Calculated properties

Y₃B (R3̄m, rhombohedral) | r2SCAN | formation energy per atom: 0.07 eV per atom
InGaBi₂ (Pmm2, orthorhombic) | PBEsol | formation energy per atom: 0.06 eV per atom
C₁₂H₁₀CuN₁₂ (P1̄, triclinic) | HSE06+D3(BJ) (remark: doubtful: it includes the strain energy of another functional's geometry) | formation energy per atom: 0.07 eV per atom
Mg₃Pb₄S₃Se₄ (R3m, rhombohedral) | r2SCAN (remark: doubtful: it includes the strain energy of another functional's geometry) | formation energy per atom: -0.99 eV per atom
LaSbS (P4/nmm, tetragonal) | r2SCAN (remark: doubtful: it includes the strain energy of another functional's geometry) | formation energy per atom: -1.83 eV per atom
Co₅Ni (Cmmm, orthorhombic) | PBEsol | formation energy per atom: 0.01 eV per atom
YVNi₄ (F4̄3m, cubic) | PBEsol (remark: not the ground state) | formation energy per atom: -0.16 eV per atom
PNO2H6 (C2/m) | mBEEF (remark: doubtful: it includes the strain energy of another functional's geometry) | formation energy per atom: 0.47 eV per atom [measured: PNO2H6 (Cmme): formation enthalpy = -180 kcal/mol (298 K)]
Ca₃ScNSb₂ (Immm, orthorhombic) | revTPSS (remark: doubtful: it includes the strain energy of another functional's geometry) | formation energy per atom: -1.25 eV per atom
MnNi₆In (P4/mmm, tetragonal) | PBEsol | formation energy per atom: -0.08 eV per atom
Hg₅Se₄Te (R3m, rhombohedral) | PET-MAD-S 1.6 (machine-learned potential) | formation energy per atom: -0.24 eV per atom
Sr₂IrPt₃Tl₄ (P4̄m2, tetragonal) | LDA (remark: doubtful: it includes the strain energy of another functional's geometry) | formation energy per atom: -0.28 eV per atom
BaSrAg₂PSb (Imm2, orthorhombic) | optPBE-vdW (remark: doubtful: it includes the strain energy of another functional's geometry) | formation energy per atom: -0.77 eV per atom
CaAg₂GeS₄ (I4̄2m, tetragonal) | PET-MAD-S 1.6 (machine-learned potential) | formation energy per atom: -0.84 eV per atom
MgHg₄Se₂Te₃ (R3m, rhombohedral) | r2SCAN | formation energy per atom: -0.37 eV per atom
LaMn₂Al₅ (I4/mmm, tetragonal) | PET-OMat-S (machine-learned potential) | formation energy per atom: -0.23 eV per atom